| formula | symmetry | theory | remark | alloy formation enthalpy from the R3m parent compounds SnGe and SnSi [meV atom⁻¹] |
|---|---|---|---|---|
| Sn<sub>5</sub>Si<sub>3</sub>Ge<sub>2</sub> | R3m | r2SCAN | doubtful: it includes the strain energy of another functional's geometry | 8.473 |